{"compound": "4H-carborundum", "system": "chlorine–titanium complex (Cl_C–Ti_Si), 4H polytype, charge +2, spin 1/2, on the quasi-cubic site of C and the quasi-cubic site of Si, about Cs symmetry, nucleus: Si with 3 C at 1.82 to 1.83 Å and 1 Cl at 2.28 Å, 3.9 Å from the atom with the most spin, mean of 2 alike", "method": "DD-PBE0 on HSE06 geometries", "remark": "the isotropic part lacks core polarization", "A_iso(²⁹Si) [MHz]": -10.4, "anisotropic ²⁹Si hyperfine constant b (A∥ = a + 2b) [MHz]": -1.21}
{"compound": "diamond cubic elemental silicon", "system": "bismuth–silicon complex (Bi_Si–Si_i), charge 0, spin 1/2, about Cs symmetry, nucleus: Si with 4 Si at 2.29 to 2.36 Å, 3.69 Å from the atom with the most spin, mean of 2 alike", "method": "DFT-HSE06", "remark": "the isotropic part lacks core polarization", "A_iso(²⁹Si) [MHz]": -34.2, "anisotropic ²⁹Si hyperfine constant b (A∥ = a + 2b) [MHz]": -1.64}